DFT results

[r2SCAN+rVV10] CrFe2Pd8 (C2/m), (001)-oriented surface, 11.6 Å slab (remark: not the ground state): work function = 4.5 eV
[OFR2] NiAl2, (100)-oriented film, film thickness ca. 8 Å, Miller indices {100} in the underlying tetragonal lattice, Si substitution at the outermost Al positions: work function = 4.5 eV
[r2SCAN+D3(BJ)-ATM] K2CuNbSe4 (Fddd), (100)-oriented surface, 7.1 Å slab (remark: doubtful: a missing or small moment may come from starting with too little spin, or none): work function = 3.8 eV
[hybrid DFT (HSE06)] Sc3NiAl3Si2 (P-62m), (10-10)-oriented surface, 11.3 Å slab: work function = 3.4 eV
[DFT-PBEsol] Rh2Sb (Pnma), (100)-oriented surface, 8.5 Å slab: work function = 4.4 eV
[DFT (r2SCAN)] Hf6PtSe2 (P-62m), (10-10)-oriented surface, 19.2 Å slab: work function = 3.8 eV
[AM05] LaZnSi (I4_1md), (110)-oriented surface, 6.0 Å slab: work function = 3.0 eV
[r2SCAN+SOC] Fe2Te (P-3m1), free-standing 2D crystal, layer count 1 (remark: doubtful): work function = 4.0 eV
[hybrid DFT (HSE06)] Fe3Ir8, (100)-oriented film, approximately 8 Å thick, {510} in cubic notation, with rhodium replacing the outermost iridium (remark: doubtful): work function = 4.8 eV
[DFT-PBEsol] Zr3NbN3 (Cmcm), (001)-oriented surface, 11.5 Å slab: work function = 3.0 eV
[hybrid DFT (HSE06)] L21 YAu2In, (110)-oriented surface, 7.3 Å slab: work function = 3.9 eV
[hybrid DFT (HSE06)] CaNiGa4 (Pmma), (001) surface, 13.6 Å film (remark: doubtful): work function = 3.2 eV
[DFT (LDA)] GeSeTe (P3m1), sheet, 4 layers (remark: doubtful): work function = 5.2 eV
[r2SCAN+rVV10] Pd2Al (I4/mmm), (001)-oriented surface, 14.8 Å slab: work function = 4.8 eV
[hybrid DFT (HSE06)] VWSn (I4/mmm), (101)-oriented surface, 6.2 Å slab: work function = 3.9 eV
[rMS-RPBEl] Ti2WAl (P4/mmm), (110)-oriented surface, 11.4 Å slab: work function = 4.4 eV